Calculated properties

SevenNet-l3i5 (machine-learned potential) gives orthorhombic ordered GaP$_{0.5}$As$_{0.25}$Sb$_{0.25}$ (space group Pmm2, No. 25) an arithmetic mean of the Voigt and Reuss shear moduli of 32.34 GPa and a VRH-averaged elastic modulus E of 82.52 GPa.
r2SCAN gives tetragonal Ga$_3$P$_2$Sb (space group I$\bar{4}$m2, No. 119) an arithmetic mean of the Voigt and Reuss shear moduli of 46.64 GPa, a VRH-averaged elastic modulus E of 115.9 GPa, an elastic constant C$_{11}$ of 146.8 GPa, an elastic constant C$_{12}$ of 26.16 GPa and an elastic constant C$_{13}$ of 52.78 GPa.
EAM (force field) gives trigonal CoAuCu (space group P3m1, No. 156) an arithmetic mean of the Voigt and Reuss shear moduli of 38.12 GPa, a VRH-averaged elastic modulus E of 105.2 GPa, an elastic constant C$_{11}$ of 213.7 GPa, an elastic constant C$_{12}$ of 120.9 GPa, an elastic constant C$_{13}$ of 106.7 GPa and an elastic constant C$_{33}$ of 223.4 GPa.
PET-OMAD-S (machine-learned potential) gives monoclinic ordered Hf$_{0.5}$Zr$_{0.25}$Ti$_{0.25}$Si (space group Pm, No. 6) an arithmetic mean of the Voigt and Reuss shear moduli of 89.42 GPa, a VRH-averaged elastic modulus E of 221.9 GPa, a Poisson's ratio (Hill) of 0.241, a polycrystalline longitudinal sound velocity of 5.826 km/s, a transverse elastic wave velocity in the polycrystal of 3.404 km/s and a Θ$_D$ (elastic) of 442.7 K.
PET-MAD-S 1.6 (machine-learned potential) predicts that PbGe3 (space group P63mc) has an arithmetic mean of the Voigt and Reuss shear moduli of 25.15 GPa, a VRH-averaged elastic modulus E of 64.93 GPa, an elastic constant C$_{11}$ of 84.72 GPa, an elastic constant C$_{12}$ of 36.53 GPa, an elastic constant C$_{13}$ of 30.19 GPa and an elastic constant C$_{33}$ of 103.5 GPa.
PET-OMat-S (machine-learned potential) predicts that monoclinic VNbS$_4$ (space group P2/m, No. 10) has an arithmetic mean of the Voigt and Reuss shear moduli of 52.40 GPa, a VRH-averaged elastic modulus E of 119.4 GPa and a relative energy vs. the Cmmm polymorph of -13.60 meV/atom.
PET-OMAD-S (machine-learned potential) predicts that cubic HfN (space group Fm$\bar{3}$m, No. 225) (at the lattice parameters of InN) has an arithmetic mean of the Voigt and Reuss shear moduli of 118.3 GPa, a VRH-averaged elastic modulus E of 286.4 GPa, an elastic constant C$_{11}$ of 349.1 GPa, an elastic constant C$_{12}$ of 72.78 GPa, an elastic constant C$_{44}$ of 106.6 GPa and a Poisson's ratio (Hill) of 0.211. When unstrained HfN (cubic, Fm-3m) is measured, the Poisson's ratio is 0.25. When unstrained HfN (rock salt, Fm-3m) is measured, the shear modulus is 174 GPa, the Young's modulus is 411 GPa, the C11 is 679 GPa, the C12 is 119 GPa and the C44 is 150 GPa.
MACE-MPA-0 (machine-learned potential) gives orthorhombic ordered ZnS$_{0.25}$Te$_{0.5}$Se$_{0.25}$ (space group Pmm2, No. 25) an arithmetic mean of the Voigt and Reuss shear moduli of 23.05 GPa, a VRH-averaged elastic modulus E of 60.08 GPa, a Poisson's ratio (Hill) of 0.303, a polycrystalline longitudinal sound velocity of 4.021 km/s, a transverse elastic wave velocity in the polycrystal of 2.137 km/s and a Θ$_D$ (elastic) of 240.6 K.
MACE-MPA-0 (machine-learned potential) gives trigonal ordered Zn$_{0.5}$Hg$_{0.5}$S (space group P3m1, No. 156) an arithmetic mean of the Voigt and Reuss shear moduli of 20.85 GPa, a VRH-averaged elastic modulus E of 55.72 GPa, an elastic constant C$_{11}$ of 81.94 GPa, an elastic constant C$_{12}$ of 44.49 GPa, an elastic constant C$_{13}$ of 37.29 GPa and an elastic constant C$_{33}$ of 110.3 GPa.
PET-MAD-S 1.6 (machine-learned potential) gives rhombohedral ordered Hg$_{0.8}$Zn$_{0.2}$Se (space group R3m, No. 160) an arithmetic mean of the Voigt and Reuss shear moduli of 15.09 GPa, a VRH-averaged elastic modulus E of 40.99 GPa, an elastic constant C$_{11}$ of 69.84 GPa, an elastic constant C$_{12}$ of 36.95 GPa, an elastic constant C$_{13}$ of 33.60 GPa and an elastic constant C$_{33}$ of 86.95 GPa.
PET-OMAD-S (machine-learned potential) predicts that monoclinic YSc$_2$Ga$_3$N$_6$ (space group C2/m, No. 12) has an arithmetic mean of the Voigt and Reuss shear moduli of 113.4 GPa, a VRH-averaged elastic modulus E of 277.0 GPa, a Poisson's ratio (Hill) of 0.221, a polycrystalline longitudinal sound velocity of 7.364 km/s, a transverse elastic wave velocity in the polycrystal of 4.405 km/s and a Θ$_D$ (elastic) of 649.1 K.
PBE gives tetragonal Pb$_3$SnTe$_4$ (space group P4/mmm, No. 123) an arithmetic mean of the Voigt and Reuss shear moduli of 24.72 GPa, a VRH-averaged elastic modulus E of 61.23 GPa, an elastic constant C$_{11}$ of 71.26 GPa, an elastic constant C$_{12}$ of 41.89 GPa and an elastic constant C$_{13}$ of 5.17 GPa.